r2SCAN meta-GGA predicts that iron substituting for nickel in Co$_{5}$NiGe$_{2}$Si$_{4}$ (Pmm2) (1 out of 4) has a lattice constant a of 3.940 Å, a lattice constant b of 3.939 Å, a lattice constant c of 8.556 Å, a mean distance from the doped site to its 13 nearest neighbours of 2.563 Å and a change in volume per atom of -0.164 %.

r2SCAN meta-GGA predicts that Ag substituting for Pt in WMoPt2 (P4/mmm) (1 in 16) has a lattice constant a of 3.841 Å, a lattice constant c of 4.138 Å, a mean distance from the doped site to its 12 nearest neighbours of 2.807 Å and a change in volume per atom of 0.325 %.

r2SCAN meta-GGA predicts that Sc substituting for Zr in Zr3Au3Cu2 (P-62m) (1 in 9) has a lattice constant a of 6.898 Å, a lattice constant c of 3.487 Å, a mean distance from the doped site to its 10 nearest neighbours of 2.886 Å and a change in volume per atom of -0.229 %.

r2SCAN+rVV10 gives niobium substituting for arsenic in Ge$_{2}$As$_{2}$Te$_{5}$ (P-3m1) (1 out of 8) a lattice constant a of 4.121 Å, a lattice constant c of 16.82 Å, a mean distance from the doped site to its 6 nearest neighbours of 2.849 Å and a change in volume per atom of 0.027 %.

r2SCAN meta-GGA predicts that MgRh$_{4}$Se$_{8}$ (F-43m) has a lattice constant a of 10.49 Å, a density of 6.143 g/cm³, a mean distance to the nearest neighbour of 2.491 Å and a shortest distance between two atoms of 2.472 Å.

HSE06+D3 gives LuSbI$_{6}$ (C2) a lattice constant a of 7.522 Å, a lattice constant b of 13.03 Å, a lattice constant c of 7.582 Å, a density of 5.000 g/cm³, a mean distance to the nearest neighbour of 2.987 Å and a β of the conventional cell of 108.9 °.

r2SCAN meta-GGA gives nickel substituting for iron in FePd$_{6}$In (P4/mmm) (1 out of 4) a lattice constant a of 3.938 Å, a lattice constant c of 7.809 Å, a mean distance from the doped site to its 12 nearest neighbours of 2.735 Å and a change in volume per atom of -0.300 %.

GGA-PBEsol gives Fe6PtPdNi2 (P4mm) a lattice constant a of 2.649 Å and a lattice constant c of 17.08 Å.

r2SCAN meta-GGA gives vanadium substituting for niobium (next to 2 Cu and 12 Nb) in Nb$_{3}$Cu$_{2}$ (I4/mmm) (1 out of 15) a lattice constant a of 3.263 Å, a lattice constant c of 14.50 Å, a mean distance from the doped site to its 14 nearest neighbours of 2.931 Å and a change in volume per atom of -1.323 %.

r2SCAN meta-GGA gives niobium substituting for titanium in Ti$_{2}$Ir$_{6}$B (Fm-3m) (1 out of 8) a lattice constant a of 7.909 Å, a mean distance from the doped site to its 12 nearest neighbours of 2.799 Å and a change in volume per atom of 0.420 %.

r2SCAN+D3(BJ) gives As substituting for Se (site 4 of 4) in Ga3Se2S (P3m1) (1 in 12) a lattice constant a of 3.720 Å, a lattice constant c of 23.34 Å, a mean distance from the doped site to its 3 nearest neighbours of 2.377 Å and a change in volume per atom of -0.827 %.

HSE06 hybrid DFT predicts that Cs$_{5}$CuSb$_{2}$ (R-3m) has a lattice constant a of 6.501 Å and a lattice constant c of 29.83 Å.